formula & symmetry & method & energy separation between the two highest valence bands [eV] \\
\hline
Fr2NaBiBr6 & Fm-3m & r2SCAN+rVV10 & 0.20 \\
CaHfSi2O7 & C2 & r²SCAN & 0.14 \\
Ga2Sn2S5 & Pna21 & r²SCAN & 0.04 \\
K4ZrS4 & P-1 & r2SCAN+rVV10 & 0.00 \\
C10H6O6 & C2/c & r2SCAN+rVV10 & 0.10 \\
K2AgAuH6 & I4/mmm & r²SCAN & 1.89 \\
rock-salt SrO & - & r²SCAN & 0.00 \\
CdHCl & P21/c & r²SCAN & 0.57 \\
SrAgSF & P4/nmm & r²SCAN & 0.00 \\
CsAlF4·2H2O & C2/c & r²SCAN & 0.00 \\
GeSeF & C2/m & r2SCAN+rVV10 & 1.64 \\
C18H24CdN10O6 & P-1 & r2SCAN+rVV10 & 0.06 \\
inverse perovskite Ba3GeO & Pnma & r2SCAN+rVV10 & 0.00 \\
Se2F & P1 & r2SCAN+rVV10 & 1.40 \\
LiVO2(IO3)2 & P21/c & r²SCAN & 0.00 \\
SeS & C2 & r2SCAN+rVV10 & 0.97 \\
CsAtBr4 & C2/c & r2SCAN+rVV10 & 0.06 \\
Na2SnO3 & C2/c & r²SCAN & 0.00 \\
Cs3K3MgF8 & R-3m & r²SCAN & 0.00 \\
Sr3CaTi4O12 & C2 & r²SCAN & 0.00 \\
Li3TbEr2Se6 & C2/m & r²SCAN & 0.00 \\
WMoO6 & P21/c & r²SCAN & 0.00 \\
LaAg(SO4)2 & P-3m1 & r²SCAN & 0.00 \\
La3AuSiSe7 & P63 & r2SCAN+rVV10 & 0.00 \\